Y3HfRh4 (space group P4/mmm), (100) surface plane, terminated by a half layer of Rh, with Y3Hf beneath; r²SCAN; tensile surface stress averaged over directions -0.5 N/m
tin thiohypodiphosphate (Sn2P2S6) (space group P21/c), neutral vacancy on the P sublattice, at the P-rich extreme; r²SCAN (remark: Another defect let the crystal relax to a form that is 5 meV per atom lower, so the crystal is unstable at 0 K, and these numbers are for the undistorted form); defect formation energy 2.18 eV
B-tantalum pentoxide, Pd interstitial defect; HSE06 (remark: further charges may be stable); emission width at 300 K (hole capture at charge +1) 0.74 eV
CaRu2Al10 (space group Cmcm), (110) surface, ending in 2 Al over Al; r²SCAN; work function 4.28 eV
Ba3S4I2 (space group C2/c), I-site Se; HSE06; transition level above valence band (+1/-1) 0.89 eV; transition level below conduction band (+1/-1) 2.36 eV
Sn3Ge (space group P-4m2), (100) surface plane, terminated by a half layer of SnGe, with 2 Sn beneath; r²SCAN; work function 4.64 eV
post-titanite CaGe2O5, O-site N, 4h position, fractional coordinates 0.16, 0.07, 0.5; r2SCAN with HSE06 band edges (remark: further charges may be stable); unpaired electrons (charge 0) 1; unpaired electrons (charge -1) 0.00
Zn0.625Cd0.375GeAs2 (space group I-42d), random solid solution; r2SCAN+rVV10; energy of formation -0.18 eV/atom
AgIn2AsS2 (space group I-4m2); r2SCAN+rVV10 with HSE06 band edges; p type limit above valence band 0.51 eV; n type limit below conduction band -0.57 eV
TaPtGa (space group F-43m), Si on Ga's site, in the growth that favours it most; r2SCAN with HSE06 band edges (remark: further charges may be stable); formation energy with Fermi level at valence band top (charge +1) -0.66 eV; formation energy with Fermi level at valence band top (charge 0) 0.97 eV
scheelite calcium tungstate, vacancy on the O sublattice; HSE06 (remark: further charges may be stable); transition level above valence band (+2/+1) 2.51 eV; transition level below conduction band (+2/+1) 3.18 eV; transition level above valence band (+1/0) 3.62 eV; transition level below conduction band (+1/0) 2.06 eV
AgZn2AlS4 (space group I-42m), (001) surface plane, terminated by a half layer of Zn, with 2 S beneath; r²SCAN; outer atoms move out from slab middle (Zn) -1.17 Å